DFT results

Formula  Space group  Theory  Result
SnRb₂Br₆  P-3m1, trigonal  r2SCAN+rVV10  theoretical Eg^dir 1.65 eV
AuLi₃S₂  Ibam, orthorhombic  HSE06  theoretical Eg^dir 2.81 eV
C₃SeCl  Pma2, orthorhombic  HSE06  theoretical Eg^dir 2.80 eV
K₂CeB₂O₆  R-3m, rhombohedral  HSE06  theoretical Eg^dir 3.16 eV
Tl2(IO3)I  P-1  r2SCAN+rVV10  theoretical Eg^dir 2.53 eV
HfGeO₄  I4₁/a, tetragonal  HSE06  theoretical Eg^dir 6.40 eV; ρ 8.46 g/cc; signed distance to the hull of all other phases (positive above) -17 meV per atom
double perovskite TaLuBa₂O₆  -  HSE06  theoretical Eg^dir 5.07 eV; ρ 8.19 g/cc; signed distance to the hull of all other phases (positive above) -89 meV per atom
PbNaP  P6₃mc, hexagonal  HSE06  theoretical Eg^dir 1.02 eV
Ga5Te6Cl3  Pm  HSE06  theoretical Eg^dir 1.36 eV
SiTe  Cmc2₁, orthorhombic  r2SCAN+rVV10  theoretical Eg^dir 0.73 eV
BAsO₃  R3c, rhombohedral  HSE06  theoretical Eg^dir 5.45 eV
Sn₂ZnMgO₆  R3, rhombohedral  r2SCAN  theoretical Eg^dir 2.62 eV